Calculated properties

1. Zr2Zn (Cmcm, no. 63): DFT (r2SCAN) colour CIELAB (L*) 79, colour CIELAB (a*) 3, colour CIELAB (b*) 0.00, colour CIELAB (C*) 3
2. YNi4P2 (P42/mnm): DFT (r2SCAN) colour CIELAB (L*) 74, colour CIELAB (a*) 3, colour CIELAB (b*) 8, colour CIELAB (C*) 8
3. Ba4SrTa3O12 (Im-3m, no. 229): DFT (r2SCAN) colour CIELAB (L*) 36, colour CIELAB (a*) -2, colour CIELAB (b*) -8, colour CIELAB (C*) 8
4. Pd6In2Bi (P-62m, no. 189): DFT (r2SCAN) colour CIELAB (L*) 82, colour CIELAB (a*) -2, colour CIELAB (b*) 8, colour CIELAB (C*) 9
5. Mg3InAl (Pnma, no. 62): DFT (r2SCAN) colour CIELAB (L*) 94, colour CIELAB (a*) 0.00, colour CIELAB (b*) 0.00, colour CIELAB (C*) 0.00
6. Zr3Ru5B2 (P4/mbm, no. 127): DFT (r2SCAN) colour CIELAB (L*) 78, colour CIELAB (a*) -2, colour CIELAB (b*) -3, colour CIELAB (C*) 3
7. BaGa2Si2 (Pnma, no. 62): DFT (r2SCAN) colour CIELAB (L*) 79, colour CIELAB (a*) -1, colour CIELAB (b*) -2, colour CIELAB (C*) 2
8. CaNiZn (Imma, no. 74): DFT (r2SCAN) colour CIELAB (L*) 80, colour CIELAB (a*) 0.00, colour CIELAB (b*) 1, colour CIELAB (C*) 1
9. YNi4In6 (I-42m, no. 121): DFT (r2SCAN) colour CIELAB (L*) 81, colour CIELAB (a*) -4, colour CIELAB (b*) 2, colour CIELAB (C*) 4
10. YZnGe (P63/mmc, no. 194): DFT (r2SCAN) colour CIELAB (L*) 77, colour CIELAB (a*) 0.00, colour CIELAB (b*) 3, colour CIELAB (C*) 3
11. ScMg3Pt12 (P4/mmm, no. 123): DFT (r2SCAN) colour CIELAB (L*) 83, colour CIELAB (a*) -7, colour CIELAB (b*) -4, colour CIELAB (C*) 8
12. Ba2RhZn3Ge4 (P-4m2, no. 115): DFT (r2SCAN) colour CIELAB (L*) 79, colour CIELAB (a*) -5, colour CIELAB (b*) 4, colour CIELAB (C*) 7
13. CaAg2Sn2 (C2/m, no. 12): DFT (r2SCAN) colour CIELAB (L*) 72, colour CIELAB (a*) -1, colour CIELAB (b*) -4, colour CIELAB (C*) 4
14. Hf2Ni3Al (P63/mmc, no. 194): DFT (r2SCAN) colour CIELAB (L*) 81, colour CIELAB (a*) -2, colour CIELAB (b*) -2, colour CIELAB (C*) 3
15. CaNi2SiP (P4/nmm, no. 129): DFT (r2SCAN) colour CIELAB (L*) 76, colour CIELAB (a*) -1, colour CIELAB (b*) 13, colour CIELAB (C*) 13
16. TaNb5Ru6 (Immm, no. 71): DFT (r2SCAN) colour CIELAB (L*) 81, colour CIELAB (a*) -1, colour CIELAB (b*) -1, colour CIELAB (C*) 1
17. Ba2Pd4Ge3As (P-4m2, no. 115): DFT (r2SCAN) colour CIELAB (L*) 80, colour CIELAB (a*) -1, colour CIELAB (b*) 22, colour CIELAB (C*) 23
18. Mg8Pt (I4/mmm): DFT (r2SCAN) colour CIELAB (L*) 92, colour CIELAB (a*) -1, colour CIELAB (b*) 0.00, colour CIELAB (C*) 1
19. Ca2CuIn6Sn2 (P4/mmm, no. 123): DFT (r2SCAN) colour CIELAB (L*) 90, colour CIELAB (a*) -1, colour CIELAB (b*) 0.00, colour CIELAB (C*) 1
20. Li2Pd2Cd2InSn (P-4m2, no. 115): DFT (r2SCAN) colour CIELAB (L*) 74, colour CIELAB (a*) 6, colour CIELAB (b*) -9, colour CIELAB (C*) 11
21. V2MnRh (P4/mmm, no. 123): DFT (r2SCAN) colour CIELAB (L*) 79, colour CIELAB (a*) 0.00, colour CIELAB (b*) 4, colour CIELAB (C*) 4
22. Sr2PtCu3Ge4 (P-4m2, no. 115): DFT (r2SCAN) colour CIELAB (L*) 82, colour CIELAB (a*) -2, colour CIELAB (b*) 26, colour CIELAB (C*) 26
23. SrPt2Bi2 (P21/m, no. 11): r2SCAN+rVV10 colour CIELAB (L*) 73, colour CIELAB (a*) 2, colour CIELAB (b*) 6, colour CIELAB (C*) 6
24. MnPd3Au2 (Cmmm): DFT (r2SCAN) colour CIELAB (L*) 80, colour CIELAB (a*) -1, colour CIELAB (b*) 2, colour CIELAB (C*) 2
25. Ca2Rh3Bi (R-3m, no. 166): DFT (r2SCAN) colour CIELAB (L*) 81, colour CIELAB (a*) 2, colour CIELAB (b*) 10, colour CIELAB (C*) 10
26. TaCo5 (Cmmm, no. 65): DFT (r2SCAN) colour CIELAB (L*) 82, colour CIELAB (a*) 0.00, colour CIELAB (b*) -1, colour CIELAB (C*) 1
27. Ca6Ag16P (Im-3m, no. 229): DFT (r2SCAN) colour CIELAB (L*) 86, colour CIELAB (a*) 3, colour CIELAB (b*) 6, colour CIELAB (C*) 7
28. Cr3GeC2 (P63/mmc, no. 194): DFT (r2SCAN) colour CIELAB (L*) 77, colour CIELAB (a*) -1, colour CIELAB (b*) 9, colour CIELAB (C*) 9
29. SrMg3Au3 (P63/m, no. 176): DFT (r2SCAN) colour CIELAB (L*) 89, colour CIELAB (a*) -2, colour CIELAB (b*) 7, colour CIELAB (C*) 7
30. Y6Ge2SiTe3 (C2/m, no. 12): r2SCAN+rVV10 colour CIELAB (L*) 66, colour CIELAB (a*) 2, colour CIELAB (b*) 3, colour CIELAB (C*) 4
31. Ca4Pd3Ge (Pmm2): DFT (r2SCAN) colour CIELAB (L*) 76, colour CIELAB (a*) -6, colour CIELAB (b*) 5, colour CIELAB (C*) 7
32. Y4AuTeS2 (P2/m): DFT (r2SCAN) colour CIELAB (L*) 70, colour CIELAB (a*) 4, colour CIELAB (b*) 14, colour CIELAB (C*) 14